Rb₂Ag₂ZrSe₂Te₂ [C2, no. 5], neutral vacancy on the Se sublattice (V_Se), 36-atom supercell, referenced to the pure elements; GGA-PBEsol; formation energy 3.31 eV
Y2Ir3Ga [R-3m], neutral Y-on-Ga antisite, 48-atom cell, from the pure elements; optB88-vdW (remark: doubtful: it includes the strain energy of another functional's geometry); formation energy 1.56 eV
Ti₅Mn₄Co [P4/mmm, no. 123], neutral vacancy on the Co sublattice (V_Co), 40-atom supercell, referenced to the pure elements; GGA-PBEsol; formation energy 2.20 eV
Sn₄S₃SeTe₄ [Cm, no. 8], neutral vacancy on the Se sublattice (V_Se), 48-atom supercell, referenced to the pure elements; optB88-vdW (remark: doubtful: it includes the strain energy of another functional's geometry); formation energy 0.70 eV
La₃Pt₄Ge₂ [C2/m, no. 12], neutral vacancy on the La sublattice (V_La) (site 1 of 2), 27-atom supercell, referenced to the pure elements; PET-OMAD-S (machine-learned potential); formation energy 4.52 eV
TlIO₃ [R3m, no. 160], neutral vacancy on the I sublattice (V_I), 45-atom supercell, referenced to the pure elements; r2SCAN+rVV10; formation energy 5.43 eV
TiCu2Al [P2/m], neutral Al-on-Ti antisite, 36-atom cell, from the pure elements; r2SCAN meta-GGA; formation energy -0.72 eV
ordered In₀.₆₂₅Ga₀.₃₇₅As [Pm, no. 6], neutral Ga-on-In antisite (Ga_In) (site 2 of 5), 32-atom supercell, referenced to the pure elements; HSE06 hybrid DFT (remark: doubtful: it includes the strain energy of another functional's geometry); formation energy -0.15 eV
Sr₆N₂OF₃ [C2/m, no. 12], neutral vacancy on the F sublattice (V_F) (site 1 of 2), 36-atom supercell, referenced to the pure elements; HSE06 hybrid DFT (remark: doubtful: it includes the strain energy of another functional's geometry); formation energy 5.27 eV
SnIn₂GeP₄ [Fmm2, no. 42], neutral In-on-Sn antisite (In_Sn), 32-atom supercell, referenced to the pure elements; MACE-MPA-0 (machine-learned potential) (remark: doubtful: it relaxed to a cell whose proportions differ from the given one's by over 8%); formation energy -0.36 eV
Ag₄Cu₃ [R3̄m, no. 166], neutral vacancy on the Ag sublattice (V_Ag) (next to 9 Ag and 3 Cu), Ag-rich limit, 28-atom supercell; MACE-MPA-0 (machine-learned potential); formation energy 0.68 eV
Li₂MnF₅ [C2/c, no. 15], neutral vacancy on the Mn sublattice (V_Mn), 32-atom supercell, referenced to the pure elements; TM (remark: doubtful: it includes the strain energy of another functional's geometry); formation energy 6.60 eV
Ca₂AgCu₄As₃ [P4̄m2, no. 115], neutral Cu-on-As antisite (Cu_As) (4-fold site), 30-atom supercell, referenced to the pure elements; r2SCAN meta-GGA; formation energy 1.37 eV
Ti₂IrGe₂ [P4/mnc, no. 128], neutral vacancy on the Ir sublattice (V_Ir), 40-atom supercell, referenced to the pure elements; optB88-vdW (remark: doubtful: it includes the strain energy of another functional's geometry); formation energy 1.67 eV
Sr₂Rh₅Ge₄ [Fmmm, no. 69], neutral vacancy on the Rh sublattice (V_Rh) (site 3 of 3), 33-atom supercell, referenced to the pure elements; r2SCAN meta-GGA; formation energy 1.69 eV
Co7Ni5 [Pmm2], neutral Ni vacancy (next to 5 Co and 7 Ni), 36-atom cell, Ni-rich; GAM (remark: doubtful: it includes the strain energy of another functional's geometry); formation energy 2.25 eV